tantalum niobium nitride (TaNb4N5) [Amm2], (001) in-plane biaxial strain of +2.25% / GGA-PBEsol / electronic DOS in a window of about ±0.2 eV centered on the Fermi energy 0.081 states/eV per atom / mean in-plane stress (negative in compression) 15.90 GPa
InSbAlAs3 [Imm2] / GGA-PBEsol / electronic DOS in a window of about ±0.2 eV centered on the Fermi energy 0.310 states/eV per atom
cobalt trifluoride [R-3c] / GGA-PBE (remark: doubtful) / electronic DOS in a window of about ±0.2 eV centered on the Fermi energy 0.857 states/eV per atom / highest spin moment of any atom 1.842 Bohr magnetons [measured: ordered moment 4.4 μB (for Co, 4.2 K)]
Ti4VCN4 [Immm], (001) in-plane biaxial strain of +1.6% / revPBE / electronic DOS in a window of about ±0.2 eV centered on the Fermi energy 0.502 states/eV per atom
CuZnSSe [P3m1], (10-10) in-plane biaxial strain of -2% / WC / electronic DOS in a window of about ±0.2 eV centered on the Fermi energy 0.468 states/eV per atom / ⟨vF⟩ 4.011 10⁵ m/s
rhodium iridium oxide (RhIrO4) [Cmmm], +2% biaxial strain parallel to (100), zero out-of-plane strain / GGA-PBE / electronic DOS in a window of about ±0.2 eV centered on the Fermi energy 0.572 states/eV per atom / E(ε) − E(0) 16.15 meV atom⁻¹ / mean in-plane stress (negative in compression) 11.67 GPa
L21 VFe2Al / revPBE (remark: doubtful) / electronic DOS in a window of about ±0.2 eV centered on the Fermi energy 0.088 states/eV per atom
tantalum carbide [P3m1] / GGA-PBEsol / electronic DOS in a window of about ±0.2 eV centered on the Fermi energy 0.729 states/eV per atom
Fe-Co-Cu compound FeCoCu [P3m1] / GGA-PBEsol (remark: doubtful) / electronic DOS in a window of about ±0.2 eV centered on the Fermi energy 1.057 states/eV per atom / spin polarization around the Fermi energy -36.97 % / highest spin moment of any atom 2.019 Bohr magnetons
GeSiCSn [Pmm2] / revPBE / electronic DOS in a window of about ±0.2 eV centered on the Fermi energy 0.365 states/eV per atom / ⟨vF⟩ 7.214 10⁵ m/s
Heusler LiAg2In [Fm-3m] / PBE+D3(BJ) / electronic DOS in a window of about ±0.2 eV centered on the Fermi energy 0.269 states/eV per atom / ⟨vF⟩ 12.73 10⁵ m/s / G_Hill 20.48 GPa / aggregate Young's modulus Y (VRH) 56.26 GPa / elastic stiffness constant C11 82.20 GPa / elastic stiffness constant C12 70.44 GPa
B2 IrAl [Pm-3m] / LAK (remark: doubtful) / electronic DOS in a window of about ±0.2 eV centered on the Fermi energy 0.194 states/eV per atom
copper zinc oxide (CuZnO2) [P3m1] / GGA-PBE / electronic DOS in a window of about ±0.2 eV centered on the Fermi energy 0.709 states/eV per atom / ⟨vF⟩ 2.024 10⁵ m/s
hafnium vanadium niobium nitride (HfVNbN3) [Imm2] / GGA-PBEsol / electronic DOS in a window of about ±0.2 eV centered on the Fermi energy 0.430 states/eV per atom
Ni2Pt2GeSi3 [Pm], ε_[010] = -0.8%, uniaxial / r2SCAN meta-GGA (remark: doubtful: the k-mesh, or the interpolation on it, may be too coarse) / electronic DOS in a window of about ±0.2 eV centered on the Fermi energy 0.274 states/eV per atom
hafnium vanadium silicide (HfVSi4) [Amm2], pressurized to 20 GPa / GGA-PBEsol / electronic DOS in a window of about ±0.2 eV centered on the Fermi energy 0.509 states/eV per atom